Calculated properties

compound	space group	case	method	remark	substitution energy E_sub [eV]
FePtPdCu	I-4m2	Pb substituting for Pd, 1 in 8	r2SCAN meta-GGA	-	1.84
Mg-Zn-Ga compound MgZnGa	P-6m2	In substituting for Zn (In_Zn), 1-in-12 replacement	DFT (PBEsol)	doubtful: the cell's symmetry or starting geometry may have kept it from a lower structure	0.30
hexagonal RuScSi	-	Bi substituting for Si (Bi_Si) (9-fold site), 1-in-9 replacement	r2SCAN+SOC	doubtful: it includes the strain energy of another functional's geometry	1.92
2H-CuAlO2	P63/mmc	Co substituting for Cu, 1 in 8	r2SCAN+rVV10	doubtful: the run may have ended in a false, metastable or unconverged electronic or spin state	0.86
barium calcium zinc selenide BaCaZnSe3	Cmcm	Sr substituting for Ba (Sr_Ba), 1-in-6 replacement	SOGGA11	doubtful: it includes the strain energy of another functional's geometry	0.31
Zn3Cd2SSe4	R3m	In substituting for Cd (In_Cd) (next to 3 S and 1 Se), 1-in-8 replacement	DFT-LDA	doubtful: it includes the strain energy of another functional's geometry	0.89
ZrPt6Sn	P4/mmm	W substituting for Zr, 1 in 4	r2SCAN+SOC	-	4.14
L12 InAg3	-	Bi substituting for In (Bi_In), 1-in-8 replacement	DFT-LDA	doubtful: it includes the strain energy of another functional's geometry	0.87
Sr-Zn compound SrZn11	I41/amd	Cd substituting for Zn (Cd_Zn) (site 1 of 3), 1-in-22 replacement	r2SCAN meta-GGA	-	0.00
Sn3HfS3Se5	P3m1	Cl substituting for S (Cl_S) (site 3 of 3), 1-in-9 replacement	r2SCAN+D3(BJ)	doubtful: it includes the strain energy of another functional's geometry	-0.16
W2B (ditungsten boride)	I4/mcm	Ga substituting for W (Ga_W), 1-in-16 replacement	AM05	doubtful: it includes the strain energy of another functional's geometry	1.28
K3YCl6	R-3	F substituting for Cl, 1 in 18	HSE06 hybrid DFT	-	-1.92